DFT results

* Mg2HfSnO6 (magnesium hafnium tin oxide) in R3: SevenNet-0 (machine-learned potential) (remark: without LO-TO splitting) highest-frequency Γ mode without LO–TO splitting 682 cm-1
* MgCdZnO3 in Cm, +1% biaxial strain in the (001) plane: PBEsol average volume per atom 13.3 A^3/atom
* HfS2Se2Sn in P3m1, 1 GPa: PBE+D3(BJ) (remark: without LO-TO splitting) highest-frequency Γ mode without LO–TO splitting 332 cm-1
* Ti4Cr2AlSn in R-3m, on the lattice of Ti4Mo2AlSn: PBEsol (remark: doubtful) mean density of states in a window of roughly ±0.2 eV centred on EF 0.580 states/eV per atom
* GeO4Sn in Pmn21: SevenNet-0+D3(BJ) (machine-learned potential) average volume per atom 11.0 A^3/atom
* magnesium chloride in P42/mnm: PBEsol+D3 electron band mass 0.36 m_0
* Cd2SeTe in P3m1: PBE unit-cell parameter a 4.532 Å, c 7.418 Å, density 5.429 g cm⁻³, average distance from each atom to its closest neighbor 2.734 Å
* 2H-MoTe2 in P63/mmc, +1.5% biaxial strain in the (0001) plane: LDA lowest zone-center optical phonon frequency (negative if imaginary) 25.66 cm-1